Computed values

When an unsupported 6-cation-layer (100) slab cleaved from ferroelectric o-Hf<sub>0.5</sub>Zr<sub>0.5</sub>O<sub>2</sub> (Pca21) (polar axis along c, alternating Hf and Zr planes, 1 HCl adsorbed per 26 Å² surface cell on each side) is calculated with HSE06 on r²SCAN+rVV10 geometries (remark: this method missed its lab check; sensitive to the arrangement of H; the k-mesh can miss a band edge), the IE from the bulk valence band edge (P⁺ face) is 9.09 eV and the ionization energy (IE) from the bulk VBM at the face with negative polarization charge is 9.32 eV. When an unsupported 8-cation-layer (101) slab cleaved from ferroelectric o-ZrO<sub>2</sub> (Pca21) (polar along c, each face carrying 1 H<sub>2</sub>O per 37 Å² surface cell) is calculated with r²SCAN+rVV10 (remark: not checked against measurements; it may have no barrier to the lower form; sensitive to the arrangement of H; only metastable; the k-mesh can miss a band edge), the ionization energy I at the face with positive polarization charge is 5.06 eV, the ionization potential of the negatively polarized surface is 7.08 eV, the electron affinity (positive polarization face) is 2.35 eV, the electron affinity of the negative polar surface is 4.37 eV and the calculated band gap (counting any surface states) is 2.71 eV.